DFT results

formula  symmetry  system  functional  share of the lattice thermal conductivity that is tunnelling between modes at 300 K by the Boltzmann equation in a learned potential, with one element's mass changed [%]  share of the heat-carrying phonons' scattering that is by four-phonon collisions at 300 K by the Boltzmann equation in a learned potential, with one element's mass changed [%]  free path beyond which half of the heat is carried at 300 K by the Boltzmann equation in a learned potential, with one element's mass changed [nm]  lattice thermal conductivity along a at 300 K by the Boltzmann equation in a learned potential, with one element's mass changed [W/(m K)]  lattice thermal conductivity along b at 300 K by the Boltzmann equation in a learned potential, with one element's mass changed [W/(m K)]  lattice thermal conductivity along c at 300 K by the Boltzmann equation in a learned potential, with one element's mass changed [W/(m K)]
Na<sub>2</sub>MoO<sub>4</sub>  Fd-3m  temperature: 300, mass of: Na, mass: 107.9  Boltzmann equation in PET-MAD, on a structure that the potential relaxed and DFT didn't, with Na's mass set to 107.9  8.40  17.9  15.1  2.54  2.54  2.54
HfSnO4  Cmmm  temperature: 300, mass of: Sn, mass: 178.5  Boltzmann equation in PET-MAD, on a structure that the potential relaxed and DFT didn't, with Sn's mass set to 178.5  0.68  3.9  69.1  27.71  28.80  44.26